Calculated properties

Hf<sub>2</sub>ZrS<sub>3</sub>Se<sub>3</sub> (Cm, no. 8)
functional: PBE+D3(BJ)
remark: doubtful
effective mass of electrons: 0.49 m0

Sn<sub>2</sub>NBr (Pmn2<sub>1</sub>, no. 31)
functional: SCAN
effective mass of electrons: 0.22 m0

InAl4P3As2 (R3m)
functional: PBE
effective mass of electrons: 0.35 m0

Mg<sub>3</sub>Cd<sub>3</sub>Zn<sub>6</sub>Se<sub>11</sub>S (P31m, no. 157)
functional: PBEsol
effective mass of electrons: 0.10 m0

ZrGeTe<sub>4</sub> (Cmc2<sub>1</sub>, no. 36), free-standing 2D crystal, layer count 1
functional: GLLB-SC
effective mass of electrons: 0.49 m0

ordered W<sub>0.5</sub>Mo<sub>0.5</sub>Se<sub>0.25</sub>S<sub>0.25</sub>Te<sub>1.5</sub> (Cm, no. 8)
functional: SCAN
effective mass of electrons: 0.63 m0

ScInN2 (P3m1)
functional: PBEsol
effective mass of electrons: 0.19 m0

ordered Cd<sub>0.2</sub>Zn<sub>0.8</sub>Se (Cm, no. 8)
functional: LDA
effective mass of electrons: 0.07 m0

α-germanium monoselenide (Pnma, no. 62)
functional: RPBE
effective mass of electrons: 0.21 m0

MgCd2Zn3O6 (P31m)
functional: AM05
effective mass of electrons: 0.15 m0

CuAg<sub>2</sub>TaS<sub>2</sub>Te<sub>2</sub> (Cmm2, no. 35)
functional: LDA
remark: doubtful
effective mass of electrons: 1.10 m0

GeHf<sub>2</sub>N<sub>4</sub> (Pm, no. 6)
functional: PBEsol
remark: doubtful
effective mass of electrons: 0.41 m0

ordered ZnTe<sub>0.5</sub>Se<sub>0.25</sub>S<sub>0.25</sub> (P-42m, no. 111)
functional: PBE
effective mass of electrons: 0.09 m0

YScInN<sub>3</sub> (I4mm, no. 107)
functional: LDA
effective mass of electrons: 0.27 m0

beta-gallium(II) sulfide
functional: r2SCAN+D3(BJ)-ATM
effective mass of electrons: 0.56 m0

SnPtSe4 (C2/m), sheet, 1 layer
functional: LDA
remark: doubtful
effective mass of electrons: 0.46 m0

InScGa2O6 (R3)
functional: PBE
effective mass of electrons: 0.31 m0

Ge<sub>2</sub>CO<sub>2</sub> (I-4m2, no. 119), free-standing 2D crystal, 2 layers thick
functional: LAK
effective mass of electrons: 0.31 m0

ordered Sc<sub>0.5</sub>In<sub>0.25</sub>Al<sub>0.125</sub>Ga<sub>0.125</sub>N (Fmm2, no. 42)
functional: PBEsol
remark: doubtful
effective mass of electrons: 0.75 m0

Ga3Al3AsP5 (Cm)
functional: revPBE+D3(BJ)
remark: doubtful
effective mass of electrons: 0.37 m0

gold monobromide (AuBr) (P4<sub>2</sub>/ncm, no. 138), free-standing 2D crystal, layer count 1
functional: LDA
remark: doubtful
effective mass of electrons: 3.36 m0

CaMg<sub>3</sub>CdO<sub>5</sub> (Imm2, no. 44)
functional: PBEsol
effective mass of electrons: 0.32 m0

NaLiTaNbO6 (R3)
functional: PBEsol
effective mass of electrons: 1.15 m0

BaSrS3 (I41md)
functional: PBEsol+D3(BJ)
remark: doubtful
effective mass of electrons: 0.54 m0